Computed values

At the ωB97X-D3(BJ) level, the silyl-transfer reaction ScCl₃ + SiHCl₃ → Sc(SiCl₃)Cl₂ + HCl in the gas phase shows a Sc-Si distance (new bond in the first product) of 2.62 Å, a Sc-Si Mayer bond order (new bond in the first product) of 0.70, a Hirshfeld charge on the Sc in the first product of 0.49 e, a H-Cl distance (new bond in the second product) of 1.28 Å and a H-Cl Mayer bond order (new bond in the second product) of 0.99.
At the ωB97X-D3(BJ) level, the gas-phase silylation ScCp2Cl + SiH4 → Sc(SiH3)Cp2 + HCl shows a Sc-Si distance (new bond in the first product) of 2.69 Å, a Sc-Si Mayer bond order (new bond in the first product) of 0.87, a Hirshfeld charge on the Sc in the first product of 0.39 e, a H-Cl distance (new bond in the second product) of 1.28 Å and a H-Cl Mayer bond order (new bond in the second product) of 0.99.